According to DFT-PBEsol, rhenium incorporated on the indium sublattice in InVO4-V (substituted fraction x = 1/4) has a total spin moment per cell of 3.969 μ_B and a maximum local spin moment of 0.931 μ_B.
At the optB88-vdW+U+SOC level, nickel incorporated on the hafnium sublattice in Th3P4-type Hf3N4 (substituted fraction x = 1/12) (remark: doubtful: the moment doesn't fit the electron count, so bands are partly filled on this k-mesh) shows a total spin moment per cell of 1.124 μ_B, a maximum local spin moment of 1.433 μ_B and a maximum absolute m_orb over all atomic sites of 0.116 μ_B.
According to vdW-DF-C09, gallium incorporated on the germanium sublattice in monoclinic CaTiGeO5 (C2/c) (substituted fraction x = 1/4) has a total spin moment per cell of 1 μ_B and a maximum local spin moment of 0.263 μ_B.
According to DFT-r2SCAN, a neutral plutonium self-interstitial in rhombohedral PuO (R-3m) (simulation box of 28 atoms) has a total spin moment per cell of 8.296 μ_B and a maximum local spin moment of 4.689 μ_B.
According to DFT-r2SCAN, neutral sodium on the bismuth site in monoclinic Na2AcBiSe4 (P2/m) (simulation box of 32 atoms) (remark: doubtful) has a total spin moment per cell of 0.000 μ_B.
According to OFR2, Re substituting for Zn in ZnTe (F-43m) (1 in 16) has a total spin moment per cell of 0.999 μ_B and a maximum local spin moment of 0.633 μ_B.
At the PBEsol+U level, a neutral missing manganese atom (4-fold site) in monoclinic Mn4SnO8 (C2/m) (simulation box of 26 atoms) (remark: not the ground state) shows a total spin moment per cell of 25 μ_B and a maximum local spin moment of 4.152 μ_B.
According to MS-PBEl, selenium incorporated on the oxygen sublattice (site 1 of 2) in rhombohedral Ni2InTaO6 (R3) (substituted fraction x = 1/24) has a total spin moment per cell of 0.000 μ_B and a maximum local spin moment of 1.624 μ_B.
At the r²SCAN+D4 level, gallium incorporated on the cadmium sublattice (site 1 of 5) in trigonal Cd5ZnS5Te (P3m1) (substituted fraction x = 1/20) (remark: doubtful: the moment doesn't fit the electron count, so bands are partly filled on this k-mesh) shows a total spin moment per cell of 0.527 μ_B and a maximum local spin moment of 0.069 μ_B.
At the DFT-r2SCAN level, a neutral barium self-interstitial in trigonal Ba3Ti2InO9 (P-3m1) (simulation box of 30 atoms) shows a total spin moment per cell of 0.000 μ_B and a maximum local spin moment of 0.000 μ_B.
According to r²SCAN+rVV10, strontium incorporated on the lanthanum sublattice in monoclinic LaTaO4 (P2_1/c) (substituted fraction x = 1/4) has a total spin moment per cell of 1 μ_B and a maximum local spin moment of 0.504 μ_B.
According to DFT-PBEsol, a neutral missing fluorine atom in trigonal RbLiSiF6 (P312) (simulation box of 27 atoms) has a total spin moment per cell of 1 μ_B and a maximum local spin moment of 0.128 μ_B.
At the DFT (LDA) level, Pb substituting for Al (site 5 of 8) in Al8As7Sb (Cm) (1 in 16) (remark: doubtful) shows a total spin moment per cell of 0.287 μ_B and a maximum local spin moment of 0.056 μ_B.
At the DFT-PBEsol level, bismuth incorporated on the selenium sublattice (site 1 of 2) in orthorhombic BeZnSe2 (Pna2_1) (substituted fraction x = 1/16) (remark: doubtful: the moment doesn't fit the electron count, so bands are partly filled on this k-mesh) shows a total spin moment per cell of 0.896 μ_B and a maximum local spin moment of 0.137 μ_B.
At the DFT (LDA) level, arsenic incorporated on the tellurium sublattice in tetragonal Ga2Se2Te (I4_1md) (substituted fraction x = 1/6) shows a total spin moment per cell of 1 μ_B and a maximum local spin moment of 0.823 μ_B.
At the DFT-r2SCAN level, sulfur incorporated on the chlorine sublattice in orthorhombic La2CN3Cl (Cmmm) (substituted fraction x = 1/4) (remark: doubtful) shows a total spin moment per cell of 0.333 μ_B and a maximum local spin moment of 0.078 μ_B.
At the DFT-r2SCAN level, silver incorporated on the tin sublattice in rhombohedral CaSnO3 (R-3) (substituted fraction x = 1/6) shows a total spin moment per cell of 1 μ_B and a maximum local spin moment of 0.274 μ_B.
At the DFT-PBEsol level, a neutral arsenic self-interstitial in orthorhombic In5Al2PAs6 (Imm2) (simulation box of 28 atoms) (remark: doubtful) shows a total spin moment per cell of 0.097 μ_B and a maximum local spin moment of 0.018 μ_B.
According to DFT-r2SCAN, zinc incorporated on the lead sublattice in pyrite-type PbO2 (dopant: Zn, 25%) has a total spin moment per cell of 2.016 μ_B and a maximum local spin moment of 0.343 μ_B.
At the r²SCAN-L level, a neutral missing manganese atom in hexagonal MnBr2 (P6_3mc) (simulation box of 24 atoms) shows a total spin moment per cell of 33 μ_B and a maximum local spin moment of 4.492 μ_B.
At the DFT-PBEsol level, gallium incorporated on the aluminum sublattice (13-fold site) in beta-Mn3Al9Si (substituted fraction x = 1/18) (remark: doubtful: the moment doesn't fit the electron count, so bands are partly filled on this k-mesh) shows a total spin moment per cell of 5.349 μ_B and a maximum local spin moment of 1.066 μ_B.
According to HSE06+D3(BJ), phosphorus incorporated on the selenium sublattice (site 2 of 2) in orthorhombic W3ReS4Se4 (Pmm2) (substituted fraction x = 1/8) (remark: doubtful: the run may have ended in a false, metastable or unconverged electronic or spin state) has a total spin moment per cell of 0.066 μ_B and a maximum local spin moment of 0.043 μ_B.
According to DFT-PBEsol, copper incorporated on the gold sublattice in cubic TiCo4Au (F-43m) (substituted fraction x = 1/4) (remark: doubtful: two programs disagree under PBEsol) has a total spin moment per cell of 17.35 μ_B.
At the AM05 level, germanium incorporated on the boron sublattice in trigonal Ba2BO3Br (P-3m1) (substituted fraction x = 1/6) shows a total spin moment per cell of 1 μ_B and a maximum local spin moment of 0.276 μ_B.
At the optPBE-vdW level, bromine incorporated on the oxygen sublattice in rock salt SrO (substituted fraction x = 1/16) (remark: doubtful: the moment doesn't fit the electron count, so bands are partly filled on this k-mesh) shows a total spin moment per cell of 0.776 μ_B and a maximum local spin moment of 0.021 μ_B.
At the MVS level, lutetium incorporated on the strontium sublattice in rhombohedral SrPdBi2O6 (R3) (substituted fraction x = 1/4) shows a total spin moment per cell of 1.001 μ_B and a maximum local spin moment of 0.262 μ_B.
According to DFT (LDA), a neutral manganese self-interstitial in monoclinic Mn2Cl2BrI (Cm) (simulation box of 24 atoms) (remark: doubtful: the moment doesn't fit the electron count, so bands are partly filled on this k-mesh) has a total spin moment per cell of 4.24 μ_B and a maximum local spin moment of 4.138 μ_B.
At the r²SCAN+D3(BJ)-ATM level, sodium incorporated on the lanthanum sublattice in rhombohedral LaGaO3 (R-3c) (substituted fraction x = 1/6) shows a total spin moment per cell of 2 μ_B and a maximum local spin moment of 0.297 μ_B.
At the DD-RSH-CAM level, vanadium incorporated on the platinum sublattice in trigonal Zr2SnPtS8 (P-3m1) (substituted fraction x = 1/4) shows a total spin moment per cell of 1 μ_B and a maximum local spin moment of 1.983 μ_B.
According to DFT-PBEsol, a neutral missing arsenic atom (site 1 of 7) in rhombohedral In3Al5PAs7 (R3m) (simulation box of 48 atoms) (remark: doubtful: it relaxed to a cell whose proportions differ from the given one's by over 8%) has a total spin moment per cell of 0.333 μ_B and a maximum local spin moment of 0.044 μ_B.
At the DFT-r2SCAN level, lead incorporated on the aluminum sublattice in tetragonal LiCd2AlSe4 (I-4) (substituted fraction x = 1/5) shows a total spin moment per cell of 1 μ_B and a maximum local spin moment of 0.144 μ_B.
According to DFT-PBEsol, selenium incorporated on the antimony sublattice in monoclinic BaMg2Sb2 (C2/c) (substituted fraction x = 1/16) (remark: doubtful) has a total spin moment per cell of 0.968 μ_B.